First-principles data

Compound	Symmetry	Theory	Remark	Mixing energy relative to Cs$_2$SnI$_6$ and Cs$_2$SnCl$_6$ in the Fm-3m structure [meV/atom]
SnCs$_2$ICl$_5$	No. 107	GGA-PBE	doubtful: the cell and its end members may not have kept one structure	11.12